Computed values

rev-vdW-DF2//r2SCAN+rVV10 run on surface obtained from clean α-Al2O3(1-102) by exchanging 6.6 O/nm² for 2 Cl apiece, removal of one surface atom as AlCl3(g), A = 1.22 nm² per surface cell (remark: not checked against measurements; a rebuilt layer, which a real surface needn't reach; an upper bound) finished: removal energy at the easiest site found, with any ligands taken from the surface = 1.23 eV
r2SCAN+rVV10 run on Si(100)-(2×1):Br with one Br on each dimer atom, removal of one surface atom as SiBr(g), A = 1.18 nm² per surface cell (remark: not checked against measurements; an upper bound) finished: removal energy at the easiest site found, with any ligands taken from the surface = 6.19 eV
RPBE//r2SCAN+rVV10 run on pristine rutile GeO2(110) after adsorption of 2.8 HBr/nm², removal of one surface atom as H2O(g), A = 1.07 nm² per surface cell (remark: not checked against measurements; an upper bound; sensitive to the slab's thickness) finished: removal energy at the easiest site found, with any ligands taken from the surface = 1.94 eV